We ran DFT (PBE) on the (001) surface of NiO in Fm-3m (10.2 Å film) (remark: not the ground state; doubtful) and found that its magnetic moment per atom is 0.5 μB per atom.
We ran DFT-LDA on the hcp copper(10-10) surface (10.9 Å film) and found that its calculated bandgap energy is 0.0 eV. As measured, bulk Cu (phase not stated) has a band gap of 0 eV (a metal, no gap).